First-principles data

PET-OMat-S (machine-learned potential) run on HgZn5STe5 (Cm) finished: volume = 29.0 Å³ per atom
DFT-PBEsol run on ordered Mg0.5Zn0.5O (Cm) finished: volume = 11.8 Å³ per atom